Simulation summary

NiMgHo [#63]
functional: r2SCAN meta-GGA
ΔEf: -0.3 eV/atom

Ir2Th2Si [#15], (11-1)-oriented surface, slab: large
functional: r2SCAN meta-GGA
r²SCAN ΔE_ads(C): 1.44 eV
r²SCAN ΔE_ads(O): -2.99 eV
r²SCAN adsorption energy difference ΔE_C* − ΔE_O*: 4.429 eV

SnTlTi6 [#200]
functional: r2SCAN meta-GGA
ΔEf: -0.2 eV/atom

Sr15Sc32SnO64 [Fmm2]
functional: r2SCAN meta-GGA
crystal density: 4.58 g/cm³
ΔE vs. competing phases: 44 meV atom⁻¹
cohesive energy Ec: 6.62 eV/atom

Ag2ZnSiS4 [I-4], (101) surface
functional: r2SCAN meta-GGA
surface energy: 0.4 J/m^2

Pt5SrSi2 [#71]
functional: r2SCAN meta-GGA
ΔEf: -0.9 eV/atom

Sn3In8RuMg4As16 [#119]
functional: HSEsol
ΔEf: -0.3 eV/atom

Pr2Sn2O7 [Fd-3m]
functional: r2SCAN meta-GGA
K0: 178 GPa

TcRb2Br4Cl2 [#139]
functional: HSE06 hybrid DFT
calculated Eg: 2.7 eV

YSc3O6 [Ia-3], ion: Cu, by: interstitial, directions: 1
functional: r²SCAN (on a learned potential's structures, which DFT didn't relax again where its forces were small, with any size correction from that potential's own relaxations)
diffusion barrier of interstitial copper along the most favourable path: 0.755 eV

Ga2GeSe [#122]
functional: r2SCAN meta-GGA
CB to CB+1 separation ΔE at the CBM k-point: 1.01 eV
minimum VB1–VB2 splitting over states near the VBM: 0.00 eV
hole effective mass in the lightest direction: 0.49 m0
maximum eigenvalue of the hole effective-mass tensor: 0.58 m0
energy separation between the VBM and the opposite-spin valence band edge: 0.00 eV
energy separation to the next band at the valence band maximum: 0.01 eV

Li2GeOS2 [Cmc21]
functional: r²SCAN, with faces that a learned potential relaxed and DFT didn't
E_f (5 nm NP, from slabs relaxed by MLIP, not DFT): -1.303 eV/atom